Computed values

orthorhombic TaNi₂Pd [Pmmn] was studied in vdW-DF2, where its density of states within about 0.4 eV of the Fermi level equals 0.597 states/eV per atom.